Simulation summary

With r2SCAN with half a core hole, we obtain for an O atom (neighbours Ga at 1.85 Å (which has 4 O), Ga at 1.89 Å (4 O), Zn at 1.93 Å (4 O)) in InGaZnO₄ with an amorphous structure (non-defective cell, melt-quench realization 5, spectrum broadened by 1 eV, photon energies calibrated using the experimental ZnO peak) (remark: not checked against measurements; a learned potential made the glass) a maximum cross section σ_max of the sole O K-edge absorption peak of 1.38 Mb.